polar orthorhombic HfO2 containing Ce on 6.25% of the cation sites in a planar arrangement, adjacent cation planes normal to the b axis being filled in turn, stress-free, Hf30Ce2O64 cell, uniform polarization reversal through the tetragonal structure by LDA (remark: the same calculation in r2SCAN+rVV10 missed its lab check; real films switch at far lower fields) → forward-switching intrinsic E_c, from the steepest gradient of the energy–polarization path 17.0 MV/cm, ideal coercive field from the steepest point of the switching energy profile, backward 17.0 MV/cm
cubic GaAs, sodium substitutional on gallium, charge -2 by r2SCAN → Na off-site displacement Δr 0.00 angstrom
alpha-quartz SiO2, complex of a tin substitutional on silicon and a copper interstitial defect, charge +1 by r2SCAN (remark: such values missed their lab check) → initial-state O 1s core-level binding energy shift relative to the pristine crystal for an atom 1.2 Å from the defect center 1.89 eV, initial-state O 1s core-level binding energy shift relative to the pristine crystal for an atom 1.7 Å from the defect center 1.14 eV, initial-state Si 2p core-level binding energy shift relative to the pristine crystal for an atom 2.8 Å from the defect center 0.95 eV, initial-state O 1s core-level binding energy shift relative to the pristine crystal for an atom 2.8 Å from the defect center 1.01 eV, initial-state Si 2p core-level binding energy shift relative to the pristine crystal for an atom 3.0 Å from the defect center 0.69 eV, initial-state O 1s core-level binding energy shift relative to the pristine crystal for an atom 3.1 Å from the defect center 1.03 eV
clean TiN(100), reaction MoOCl4 → MoOCl3* + Cl* at a full inhibitor layer of acetylacetone (enol) (bound by Hacac → C5H7O2* + ½ H2; 3.4 per nm²), less one molecule per cell,, 1.78 nm² cell by r2SCAN+rVV10 (remark: not checked against measurements; its electronic state is in doubt) → reaction energy to the adsorbed products, relative to the separated reactants -3.37 eV